GaSb₂O₆ [P4₂/mnm] by r²SCAN -> DOS at the Fermi level 0.18 per eV per atom